a-Si3N4 (NH2 areal density = 4.3 nm⁻², NH areal density = 4.3 nm⁻²), etch step (*N)3Si(NH2) + HF(g) → (*N)2SiF(NH2) + *NH (HF breaking the Si-N back bond), four-coordinate Si site, Si-N = 1.73/1.73/1.79/1.79 Å in the initial state, 1.79 Å bond dissociates, 1.16 nm² periodic cell | HSE06-D3(BJ)//r2SCAN+rVV10 (remark: r2SCAN+rVV10 missed its lab check on barriers; a higher saddle may lie on the way; its edge-sharing tetrahedra may be unusually reactive; one patch of a glass that a learned potential made; one site of one small amorphous model; the surface is metastable, as it has a lower form) | activation barrier (from the adsorbed state) 1.02 eV | transition-state energy (relative to the separated reactants) 0.08 eV
a-Al2O3 (7.2 F/nm²), O atom (bonded to H and O; donating an H bond to F) of intact adsorbed H2O2, adsorbed at an areal density of 0.90/nm² | r2SCAN ΔSCF on r2SCAN+rVV10 geometries (remark: its lab check passed, but had no case like this; one small patch, and a learned potential made the glass; the surface is metastable, as it has a lower form; a bond of the surface opens) | initial-state part of the O 1s shift (relative to the substrate's own line) 2.19 eV
nickel silicide (Ni2Si) (Pnma, No. 62), P(i) diffusion, relaxed state P sitting on a Si site, Si expelled, highest migration saddle along [010], P surrounded by 5 Ni and 2 Si, host Ni atoms moved off lattice positions | r²SCAN | shortest P-Ni distance 2.00 Å | shortest P-Si distance 2.13 Å | distance of P from the nearest ideal Ni site (a vacated one) 1.15 Å | length of P's hop 2.05 Å
β-Ga2O3 (C2/m), Sn on Ga's site next to interstitial O, charge 0, spin 1/2, on the Ga site with 6 O at a mean 2.00 Å, about C1 symmetry, nucleus: O with 3 Ga at 1.84 to 1.93 Å, 2.15 Å from the atom with the most spin | HSE (remark: this charge is never the stable one) | isotropic ¹⁷O hyperfine coupling a -56.8 MHz | axial ¹⁷O hyperfine coupling b (A∥ = a + 2b) -29.5 MHz | quadrupole coupling eQVzz/h of ¹⁷O 4.02 MHz | field-gradient asymmetry η 0.37 | net spin on the atom (in its Voronoi cell) 0.164 electrons | net s spin on the atom (in its PAW sphere) 0.008 electrons
4H-SiC (P6_3mc, No. 186), O at an interstitial site next to substitutional Ti on the Si site, ground-state structure at each charge state q | HSE (remark: not checked against measurements) | change in formation energy at a hydrostatic volume change of -1.5% (charge -2, Fermi level at the valence band top) 327 meV | change in formation energy at a hydrostatic volume change of +1.5% (charge -2, Fermi level at the valence band top) -318 meV | change in formation energy at -2% biaxial strain in the (001) plane (charge -2, Fermi level at the valence band top) 627 meV | change in formation energy at +2% biaxial strain in the (001) plane (charge -2, Fermi level at the valence band top) -983 meV | change in formation energy at -1% strain under uniaxial stress along [100] in the most favourable orientation (charge -2, Fermi level at the valence band top) 11 meV | change in formation energy at +1% strain under uniaxial stress along [100] in the most favourable orientation (charge -2, Fermi level at the valence band top) -237 meV
third transition state in the aqueous cleavage of the In-As bond of In(OH)2(H2O)-AsH2 (a cluster model of InAs) by acetic acid, 3 further explicit waters, etchant at 1 mol/L, a path on which the metal first binds the new group; at this point: In-As breaks | ωB97M-V/SMD//B3LYP-D4 | In-As Wiberg bond order (bond to the leaving group) 0.13 | intrinsic atomic orbital charge on the central In 1.50 e | intrinsic atomic orbital charge on the leaving As 0.15 e
amorphous In-Ga-Zn oxide (In:Ga:Zn = 1:2:1), Zn atom (bonded to 4 O; 2.90 Å from the defect) at interstitial H (charge +1; as a hydroxyl; nearest metals Zn at 2.4 Å, Ga at 2.5 Å, In at 2.7 Å, Zn at 2.8 Å and Zn at 2.9 Å) | HSE06 on r2SCAN geometries (remark: such values missed their lab check; a learned potential made the glass) | quadrupole coupling C_Q of ⁶⁷Zn -25.3 MHz
free-standing (11-20) film of hexagonal La2O3, space group P-3m1, 8 cation layers thick, planes indexed using lattice constants 3.9, 3.9, 6.1 Å, after adsorption of 2 H2O on each face of the 41 Å² cell | one-shot HSE06 on r2SCAN+rVV10 orbitals and geometries (remark: not checked against measurements; sensitive to the arrangement of H; the k-mesh can miss a band edge) | electron affinity (from the bulk band edge, mean of both faces) 0.20 eV
bare CoSi2(111), ending in a Si-Co-Si trilayer, ordered monolayer of the carboxylic acid C13H26O2 (R-COOH → RCOO* + ½ H2, R = dodecyl), surface density 4.1 molecules per nm², 2 in each cell | optB88-vdW on rev-vdW-DF2 geometries (remark: not checked against measurements) | reaction energy per molecule (from the uncoated surface and the gas, negative if favourable) -2.54 eV
α-quartz SiO2 (P3221), C on O's site next to a vacancy of O, net spin 0 μB at charge +2 and 1 μB at charge +1 | r²SCAN (remark: an unsure charge correction; such energies were too low in their lab check) | vertical emission energy if radiative (electron capture at charge +2) 5.17 eV | vertical photoionization energy (hole release from charge +2) 1.44 eV
Si, substitutional Tc, total magnetic moment 2 μB for q = +1 and 1 μB for q = 0 | DD-r2SCAN (remark: such values missed their lab check) | emission width at 0 K (electron capture at charge +1) 0.13 eV
freestanding (101)-oriented Hf0.5Zr0.5O2 thin film 8 cation layers thick, cut from the ferroelectric orthorhombic Pca2_1 phase, polar axis [001], Hf planes alternating with Zr planes, O → 2 Cl substitution at a coverage of 1 per 37 Å² on each surface | one-shot HSE06 on r2SCAN+rVV10 orbitals and geometries (remark: this method missed its lab check; it may have no barrier to the lower form; only metastable; the k-mesh can miss a band edge) | ionisation energy (from the bulk band edge, polarization's positive face) 8.48 eV | ionisation energy (from the bulk band edge, polarization's negative face) 10.28 eV
fluorinated (-111) surface of monoclinic HfO2 with 18.3 F atoms per nm², C atom (bonded to 3 H and O) of intact adsorbed SiMe3(OMe), adsorbed at an areal density of 0.76/nm² | PBEsol ΔSCF on r2SCAN+rVV10 geometries (remark: not checked against measurements; the surface is metastable, as it has a lower form; a bond of the surface opens) | core-level C 1s binding-energy shift (relative to C bonded to 3 H and O in gaseous SiMe3(OMe)) 1.22 eV
(100) surface of Si0.5Ge0.5 whose dimers each carry OH on silicon and H on germanium, on alternate sides of the row, etch step (*Ge)2(*GeH)Si(OH) + HF(g) → (*Ge)(*GeH)SiF(OH) + *GeH (HF breaking the Si-Ge back bond), reacting Si: initial d(Si-O) = 1.66 Å, d(Si-Ge) = 2.38, 2.39, 2.46 Å, 2.38 Å bond broken, 1.22 nm² supercell | r2SCAN+rVV10 (remark: one random arrangement of the alloy) | length of the new Si-F bond in the product 1.61 Å | length of the new Ge-H bond in the product 1.54 Å
Zr-doped MgZnO2 (Pmc2₁), 12.5% Zr_Mg, 2.6×10²¹ cm⁻³, ordered alloy, neutral dopant supercell, cell not relaxed after doping (undoped r2SCAN lattice), m site, no spin-orbit | LAK on r2SCAN geometries (remark: not checked against measurements; the host is distorted throughout the cell; another form is close in energy, and other methods may prefer it) | mean energy of the Zr d level in the conduction band (above the valence band edge) 5.95 eV | bottom of the Zr d level in the conduction band (above the valence band edge) 4.93 eV | top of the Zr d level in the conduction band (above the valence band edge) 7.47 eV | filling of the Zr d level in the conduction band 0.0 % | share on Zr of the Zr d level in the conduction band 52 %
amorphous In-Zn oxide (In:Zn = 1:5), O atom (bonded to 4 Zn; 2.93 Å from the defect) at an O vacancy with one H 2.3 Å away (charge -1; as H on metal; the missing O was bonded to 1 In and 4 Zn; the metals nearest to the vacant site are Zn at 1.5 Å, Zn at 1.7 Å, Zn at 2.0 Å, Zn at 2.4 Å and In at 2.4 Å) | r²SCAN (remark: such values missed their lab check; a learned potential made the glass; it may ionize in a larger cell; metals trap two of the electrons, and in HSE06 such forms are almost never as stable as charge +1; the sign means little, as η is near 1) | quadrupole coupling C_Q of ¹⁷O -2.94 MHz | field-gradient asymmetry η 0.93
OH-terminated MgO(111) with a bridging OH density of 13.1 nm⁻², C atom (bonded to 2 H, C and Zn; one of 2 alike) of intact adsorbed ZnEt2, adsorbed at an areal density of 1.09/nm² | r2SCAN ΔSCF on r2SCAN+rVV10 geometries (remark: not checked against measurements) | core-level C 1s binding-energy shift (relative to C bonded to 2 H, C and Zn in gaseous ZnEt2) -2.70 eV | initial-state part of the C 1s shift (relative to C bonded to 2 H, C and Zn in gaseous ZnEt2) -1.79 eV | final-state (screening) part of the C 1s shift (relative to C bonded to 2 H, C and Zn in gaseous ZnEt2) -0.91 eV
amorphous InGaZnO4 bearing 6.9 OH groups per square nanometer, F atom (bonded to In of the surface; F-surface In 2.09 Å) of reacted ClF3 (split into ClF2O (with O from the slab, on In) and F (on In)), adsorbed at an areal density of 0.86/nm² | r2SCAN ΔSCF on r2SCAN+rVV10 geometries (remark: not checked against measurements; one small patch, and a learned potential made the glass; the surface is metastable, as it has a lower form; other products may be lower) | core-level F 1s binding-energy shift (relative to F bonded to Cl in gaseous ClF3, a mean over 3 such atoms) -5.39 eV | initial-state part of the F 1s shift (relative to F bonded to Cl in gaseous ClF3, a mean over 3 such atoms) -4.15 eV | final-state (screening) part of the F 1s shift (relative to F bonded to Cl in gaseous ClF3, a mean over 3 such atoms) -1.24 eV
Cp/Ir(100), slab area 1.86 × 10⁻¹⁴ cm² per cell | r2SCAN+rVV10//rev-vdW-DF2 (remark: not checked against measurements) | mean formation energy per adsorbate (0.5 per nm², against CH4(g) and H2(g)) 3.23 eV | mean formation energy per adsorbate (1.1 per nm², against CH4(g) and H2(g)) 3.28 eV | mean formation energy per adsorbate (1.6 per nm², against CH4(g) and H2(g)) 3.33 eV | mean formation energy per adsorbate (2.1 per nm², against CH4(g) and H2(g)) 3.38 eV | mean formation energy per adsorbate (2.7 per nm², against CH4(g) and H2(g)) 3.44 eV | mean formation energy per adsorbate (3.2 per nm², against CH4(g) and H2(g)) 3.96 eV
bare (001) surface of C54-TiSi2, Zr atom (bonded to 3 N and 5 C, and to Si of the surface) of intact adsorbed ZrCp(NMe2)3, adsorbed at an areal density of 0.64/nm² | r2SCAN ΔSCF on r2SCAN+rVV10 geometries (remark: its lab check passed, but had no case like this; the thin slab distorts; the surface is metastable, as it has a lower form; its calibration, in a metal, may not carry over; at best metastable, as a reacted form is lower; less sure for a transition metal in a compound) | core-level Zr 3d5/2 binding energy (from the Fermi level, calibrated to one measured line) 181.06 eV
supported Re_5 cluster on bare GaN(10-10), not reacted with the substrate | rev-vdW-DF2 (remark: the same calculation in r2SCAN+rVV10 missed its lab check; a larger cell may hold a lower, longer shape) | energy of the heaped or upright form less the flat-lying form 0.19 eV
indium aluminum arsenide (InAl3As4) (P-43m, No. 215), substitutional Ba on the Al site, ordered compound, μi set to the pure elements | HSE (remark: not checked against measurements) | formation energy with Fermi level in mid gap 1.53 eV | most stable charge with Fermi level in mid gap -1 e | formation energy with Fermi level at valence band top (charge +1) 1.57 eV | formation energy with Fermi level at valence band top (charge 0) 1.80 eV | formation energy with Fermi level at valence band top (charge -1) 2.61 eV
H-containing N_Si complex near the SiO2/Si(001) interface (model no. 2), at a depth of 0.8 Å in amorphous SiO2 from interface 1 | r²SCAN (remark: one site in one model; one charge is only metastable; includes a wider rearrangement of the stack; the same calculation in HSE06 missed its lab check) | transition level above valence band of Si (-1/-2) 0.92 eV
adsorbate-free wurtzite-type ZnO(10-10), F atom (bonded to 3 Zn of the surface) of the adsorbed product of the step WF5* → WF4* + F* (earlier: WF6 dissociates at its bond to F), adsorbed at an areal density of 0.75/nm² | r2SCAN ΔSCF on r2SCAN+rVV10 geometries (remark: its lab check passed, but had no case like this; the product may have lower forms) | core-level F 1s binding energy (from the vacuum level of the adsorbate-free surface, calibrated to one measured line) 690.22 eV